Cd2 O1 Rb2 S1 Se1 (space group P-1, #2) was studied in PBEsol0, where its calculated band gap equals 3.1 eV.

Co1 O6 Pt2 (space group P-31m, #162) was studied in HISS, where its calculated band gap equals 0.0 eV.

C1 Ge3 Si4 (space group I-42m, #121) was studied in HSE12s+SOC, where its calculated band gap equals 0.7 eV.

A 2D form of In3 Se4 (space group R-3m, #166) (layer count 1) was studied in r2SCAN+D3(BJ)-ATM+SOC, where its calculated band gap equals 0.0 eV. In experiments on In3 Se4 (phase not stated), the optical gap is 0.55 eV (approximate, self-doped n-type).

CaHOF (space group Pmn21) was studied in DFT-HSE06, where its calculated band gap equals 6.9 eV.

C1 N4 V1 Zr4 (space group I4mm, #107) was studied in DFT-HSE06, where its calculated band gap equals 0.0 eV.

Within HSEsol, Cd2 S3 Se2 Zn3 (space group R3m, #160) is found to have a calculated band gap of 1.6 eV.

As1 Ga1 In1 N1 (space group Cm, #8) was studied in HSE12s, where its calculated band gap equals 0.0 eV.

Within DFT-HSE06, YSc2N3 (space group P4/nmm) is found to have a calculated band gap of 1.0 eV.

C1 Te2 Y4 (space group C2/m, #12) was studied in DFT-HSE06, where its calculated band gap equals 0.0 eV.

Within PBEsol+DMFT, Fe2 Ir3 Zn1(101) (space group P4/mmm, #123) (5.2 Å thick layer) is found to have a calculated band gap of 0.0 eV.

A film, in (010) orientation, of Au1 Hf1 N1 (thickness ≈ 10 Å, indices referred to the ordered cell, Hg substituted for the outermost Au) was studied in HISS, where its calculated band gap equals 0.0 eV.

Within r2SCAN+SOC, La1 Mg5 Sr4(101) (space group P4/mmm, #123) (12.0 Å thick layer) is found to have a calculated band gap of 0.0 eV.

Mg2Cd2S3Se (space group Pmmm) was studied in HSE03, where its calculated band gap equals 0.7 eV.

Within DFT-HSE06, a film, in (0001) orientation, of Cr1 Cu3 Pd3 (slab thickness of about 11 Å, surface indexed in the ordered cell) (remark: not the ground state) is found to have a calculated band gap of 0.0 eV.

Within DFT-HSE06, tetragonal zircon BiVO4 (space group I41/amd) is found to have a calculated band gap of 3.9 eV.

Mg1 Pd2 Sr1(11-20) (space group R-3m, #166) (9.0 Å thick layer) was studied in DFT (LDA), where its calculated band gap equals 0.0 eV.

Within DFT-HSE06, the (010) surface of PbN3Br (space group Pnma) (8.4 Å film) is found to have a calculated band gap of 3.9 eV.

Within HSE12+SOC, Al1 Y1 (space group Cmcm, #63) is found to have a calculated band gap of 0.0 eV.

Ag1 Ba1 In1 Y1 (space group Imm2, #44) was studied in DFT-r2SCAN, where its calculated band gap equals 0.0 eV.

Cu1 Ir1 S2(100) (space group C2/m, #12) (11.7 Å thick layer) was studied in DFT (LDA), where its calculated band gap equals 0.5 eV.

Ir1 Pt1 Rh2 (space group P4/mmm, #123) was studied in DFT (LDA), where its calculated band gap equals 0.0 eV.

Al1 Sn4 (space group Ccce, #68) was studied in DFT-HSE06, where its calculated band gap equals 0.0 eV.

Within DFT (LDA), O6 Ti2 W1 (space group P-31m, #162) is found to have a calculated band gap of 0.0 eV.